Task: estimate the r2SCAN result for an O atom (bonded to 1 In and 2 Zn; to 1 In and 3 Zn without the defect; 1.69 Å from the defect) at interstitial H (charge -1; as a hydroxyl; nearest metals Zn at 2.4 Å, Zn at 2.4 Å, In at 2.6 Å, Zn at 2.7 Å and In at 2.9 Å) in In-Zn-O in the amorphous phase (In:Zn at. ratio 1:5) (remark: such values missed their lab check; a learned potential made the glass; it may ionize in a larger cell; metals trap two of the electrons, and in HSE06 such forms are almost never as stable as charge +1).
Answer: ¹⁷O quadrupole coupling C_Q (eQV_zz/h) -3.20 MHz and asymmetry parameter η of the electric field gradient tensor 0.76

Q: What does transition-state theory with Eckart tunneling on ωB97M-V//ωB97X-D3(BJ) give for the gas-phase silylation MoH2Cp2 + SiHCl3 → MoH(SiCl3)Cp2 + H2 (remark: not checked against measurements; part of the path wasn't followed, so the barrier may be higher)?
A: The log10 of the per-collision reaction probability at 100 °C in the high-pressure limit is -25.9, the log10 of the per-collision reaction probability at 200 °C in the high-pressure limit is -21.4, the log10 of the per-collision reaction probability at 300 °C in the high-pressure limit is -18.4 and the log10 of the per-collision reaction probability at 400 °C in the high-pressure limit is -16.2.

Task: estimate the HSE06 result for S at the O position (SO) in cassiterite (SnO2) (charge +1, spin 1/2, about C2v symmetry, nucleus: O with 3 Sn at 2.07 to 2.08 Å, 2.9 Å from the atom with the most spin, mean of 4 alike) (remark: this charge is never the stable one).
Answer: ¹⁷O A_iso -3.21 MHz, uniaxial hyperfine constant b of the oxygen-17 nucleus (A∥ = a + 2b) -4.19 MHz, eQV_zz/h at the ¹⁷O nucleus 6.24 MHz, η_Q 0.05, atomic spin population (Voronoi partitioning) 0.022 electrons and s-projected spin magnetization within the atom's PAW sphere 0.001 electrons

Task: estimate the r2SCAN result for interstitial B in Ta (Im-3m) (most stable site, B next to 6 Ta).
Answer: d_min(B-Ta) 2.10 Å and distance from B to the nearest ideal Ta lattice site 1.65 Å

Task: estimate the RPBE//rev-vdW-DF2 result for the reaction Al(N(CH3)2)2* + CuCl* → Al(N(CH3)2)2Cl* + Cu* on Al/Cu-terminated η2-CuAl(001) (axes b < c < a).
Answer: activation barrier from reactants adsorbed at infinite separation 1.13 eV

Task: estimate the r2SCAN result for an O atom (bonded to 2 Ga and 1 Zn; 3.18 Å from the defect) at interstitial H (charge -1; as a hydroxyl; nearest metals Ga at 2.4 Å, Zn at 2.5 Å, Ga at 2.7 Å, Zn at 2.8 Å and Ga at 2.9 Å) in Ga-Zn-O in the amorphous phase (Ga:Zn at. ratio 2:1) (remark: such values missed their lab check; a learned potential made the glass; metals trap two of the electrons; includes a lasting rearrangement of the glass; the sign means little, as η is near 1).
Answer: ¹⁷O quadrupole coupling C_Q (eQV_zz/h) 5.13 MHz and asymmetry parameter η of the electric field gradient tensor 0.93

Task: estimate the HSE06 result for Os at the In position (OsIn) in cubic In2O3 (In site, CN = 6 (O), d_avg = 2.18 Å, M = 3 μB (q = +2), 2 μB (q = +1)) (remark: such values missed their lab check).
Answer: Franck–Condon relaxation energy in charge state +2 after a vertical transition from charge state +1 0.77 eV, S_HR in charge state +2, from the geometry of charge state +1 15, effective phonon energy at charge +2, +2/+1 configuration coordinate 44 meV, Franck–Condon relaxation energy in charge state +1 after a vertical transition from charge state +2 0.73 eV, S_HR in charge state +1, from the geometry of charge state +2 15 and effective phonon energy at charge +1, +2/+1 configuration coordinate 43 meV

Task: estimate the HSE06 result for Sb at the Hf position (SbHf) in ordered Hf0.5Zr0.5O2 (Pc) (polar orthorhombic phase, Hf and Zr in alternate (001) planes, charge 0, spin 1/2, about C1 symmetry, nucleus: Hf with 7 O at 2.06 to 2.26 Å, 3.69 Å from the atom with the most spin) (remark: this charge is never the stable one).
Answer: atomic spin population (Voronoi partitioning) 0.005 electrons and d contribution to the site's PAW-sphere spin magnetisation 0.005 electrons

Q: What does RPBE//rev-vdW-DF2 give for Mo(s) formation from Mo(PF3)6(g) and 12 NH3(g) with 6 N2(g), 6 PH3(g) and 18 HF(g) as by-products (remark: this method missed its lab check, putting depositions too far uphill)?
A: The free energy of reaction, ΔG_r, at 300 °C and a partial pressure of 1 bar for each gas is 0.43 eV.

Q: What does r²SCAN+rVV10 give for the reaction Si-O + CH3OH → Si-OCH3 + H-O of one molecule with one Si-O bond in BPSG with an atomic ratio B:P:Si = 3:2:14 (modeled as Si28B6P4O75) (at one 1.66 Å bond picked for a low transition state, with the attacked Si bonded to 4 O, and the leaving O to 1 P and 1 Si at an angle of 123° to the bond, in the product) (remark: the glass is a bond-switching model; other bonds change too)?
A: The net charge on the attacked Si by Bader partitioning is 3.26 e, the AIM charge on the departing oxygen atom is -1.46 e, the Bader charge of the oxygen from the molecule is -1.41 e and the AIM charge on the hydrogen atom being transferred is 0.68 e.

Task: estimate the PBEsol result for a periodically ordered alloy containing 1 Bi_As per 8 As lattice sites in GaAs (F-43m) (cell formula Ga8As7Bi, SG F-43m, charge 0, shear plane (111), shear direction [11-2], other σ_ij = 0).
Answer: shear stress (true) at 1.4% applied shear strain 0.43 GPa, shear stress (true) at 3.5% applied shear strain 1.05 GPa, shear stress (true) at 7% applied shear strain 1.96 GPa, shear stress (true) at 10.5% applied shear strain 2.72 GPa, shear stress (true) at 14% applied shear strain 3.31 GPa and shear stress (true) at 17.5% applied shear strain 3.72 GPa

Q: What does r²SCAN+rVV10//rev-vdW-DF2 give for the reaction Al(C2H5)2(Cp)* → Al(C2H5)(Cp)* + C2H5* on Al/Sc-terminated Al3Sc(111) (remark: the same calculation in rev-vdW-DF2 missed its lab check; an adsorbate's ring lies on the surface, and has nearly left its metal)?
A: The forward barrier E_a,fwd, referenced to the adsorbed reactant is 0.50 eV.

Q: What does r²SCAN + Kubo-Greenwood on PBEsol geometries give for randomly placed Mo atoms on W sites in WC (P-6m2) (11.8 per 100 lattice sites, or 24% of the W sites, atoms at rest, averaged over directions) (remark: the extrapolation to zero broadening is over 20% unsure; unreliable and perhaps mostly an artifact, as the method gives even the perfect crystal a sizable resistivity; spin-orbit coupling, which is left out, could raise it; functionals differ widely on it)?
A: The ρ_res is 4.1 μΩ-cm and the specific residual resistivity of the defects ρ_0/c is 0.35 μΩ cm per % of sites.

Task: estimate the r²SCAN+rVV10 result for the reaction NH* → N* + H* (decomposition of an adsorbed fragment; the group's H moves to a surface Ge atom that is bonded to its site) bridging neighbouring atoms of two dimers in one row (Si and Si) on otherwise clean Si0.5Ge0.5(001)-2×1, strained to the lattice of Si (−2.0%) (2.36 nm² cell) (remark: not checked against measurements; one random arrangement of the alloy; the surface rearranged as it relaxed).
Answer: net energy change on reaction, ΔE 0.62 eV and reaction energy into the product at the optimal site identified 0.41 eV

Task: estimate the HSE06 result for an O vacancy with 2 N in place of 2 O beside it near the interface of amorphous HfO2 on amorphous In2O3 (0.6 Å into the amorphous In2O3 from interface 1) (remark: one site in one model; a metastable level; the glass itself may hold the carrier; includes a wider rearrangement of the stack; an unsure charge correction; this method missed its lab check).
Answer: +6/+5 trap level above the valence band edge of amorphous In2O3 1.83 eV

Task: estimate the r2SCAN result for N bound to the Ir vacancy in tetragonal IrO2 (P42/mnm) (1 O around N, host O atoms off their lattice positions, vacancy creation counted, NH3 precursor with H2 by-product, pure Ir reference) (remark: not checked against measurements).
Answer: E_sol (no ZPE) 6.16 eV and solution energy E_sol including zero-point energy 5.79 eV

Task: estimate the HSE06 ΔSCF on r²SCAN geometries result for an O atom (neighbours Ga at 1.84 Å (which has 4 O), Zn at 1.97 Å (3 O), In at 2.08 Å (4 O); 2.7 Å from the defect) at an O vacancy holding one H (charge +1; as H on metal; the missing O was bonded to 2 In and 1 Zn; nearest metals In at 2.0 Å, Zn at 2.1 Å, In at 2.1 Å, Zn at 2.9 Å and Ga at 3.6 Å) in amorphous oxide with a metal composition of In:Ga:Zn = 2:1:2 (remark: not checked against measurements; a learned potential made the glass; without the cell's charged background, about 0.2 eV higher per unit of positive charge).
Answer: O 1s BE shift vs. mean O BE of the defect-free film 0.32 eV

Q: What does DD-RSH-CAM give for Al at the Sb position (AlSb) in stibnite Sb2S3 (Pnma) (4c Wyckoff site, 5 S neighbors, mean distance 2.70 Å) (remark: a further charge may be stable; a charge may not be stable; a lower state may be missing)?
A: The maximum stable charge state, q_max is 0.00 e and the lowest charge state that is stable is -2 e.

Task: estimate the HSE06 ΔSCF on r²SCAN+rVV10 geometries result for a surface Al atom (bonded to 3 N, and to Cl of the adsorbate; level with the adsorbate-free surface's top heavy atom; Al-N 1.88 to 1.94 Å, Al-adsorbate Cl 2.33 Å; one of 2 alike) beside the adsorbed product of the step TiCl4 → TiCl3* + Cl* on bare AlN(10-10) (coverage 1.08 per nm²) (remark: its lab check passed, but had no case like this; its calibration, in a metal, may not carry over; the product may have lower forms).
Answer: Al 2p3/2 binding energy (referenced to the vacuum level of the adsorbate-free surface, calibrated to one measured line) 78.76 eV

Task: estimate the HSE06 result for Ag at the Si position (AgSi) in β-SiC (3C polytype, charge -1, spin 1, about C3v symmetry, nucleus: C with 3 Si at 1.82 to 1.84 Å and 1 Ag at 2.15 Å, with the most spin, mean of 3 alike).
Answer: smallest-magnitude principal value of the ¹³C hyperfine tensor 4.53 MHz, ¹³C hyperfine principal value A_2 (intermediate in magnitude) 6.82 MHz, largest-magnitude principal value of the ¹³C hyperfine tensor 57.5 MHz and core polarisation term of the ¹³C isotropic HFCC -21.1 MHz

Task: estimate the DD-r²SCAN result for a P–B defect pair (PSi–BSi) in α-quartz SiO2 (P3221) (net magnetization 1 μB (q = -1), 0 μB (q = -2), metastable geometry for q = -1) (remark: one charge is never the lowest (negative U); the pair isn't bound at some charges).
Answer: ΔQ in the one-dimensional configuration coordinate diagram (-1/-2) 8.10 amu^½ Å and maximum displacement of any atom between the q = -1 and q = -2 geometries 1.37 Å

Task: estimate the r2SCAN result for an O atom (bonded to 1 Ga and 3 Zn; 3.00 Å from the defect) at an O vacancy (charge 0; the missing O was bonded to 2 Ga and 1 Zn; nearest metals Ga at 1.2 Å, Ga at 1.7 Å, Zn at 2.7 Å, Ga at 3.1 Å and Zn at 3.3 Å) in amorphous Ga-Zn oxide (Ga:Zn = 1:1) (remark: not checked against measurements; a learned potential made the glass; with the core hole its sign may differ).
Answer: initial-state O 1s binding energy relative to the average for oxygen in the defect-free film -0.03 eV and O 1s binding energy shift without final-state effects, relative to the same atom in the absence of the defect 0.15 eV

Q: What does PBEsol on HSE06 geometries give for W at the Ge position (WGe) in rutile GeO2 (charge +1, spin 1/2, about D2h symmetry, nucleus: Ge with 6 O at 1.85 to 1.92 Å, 2.95 Å from the atom with the most spin, mean of 2 alike) (remark: the sign means little, as η is near 1)?
A: The germanium-73 quadrupole coupling constant (QCC) is -17.3 MHz.

Task: estimate the PBEsol on r²SCAN geometries result for vacancy-assisted La migration in orthorhombic ZrSi2 (Cmcm) (substitutional on the Si site, bound to V_Si, lattice parameters c < a < b, chemical-potential bounds set by elemental phases or spontaneous vacancies, no competing compounds) (remark: the same calculation in r2SCAN missed its lab check; diffusion in real samples may be far faster).
Answer: E_a for diffusion, equilibrium c_v, Zr-rich -0.40 eV and E_a for diffusion, equilibrium c_v, Si-rich 0.74 eV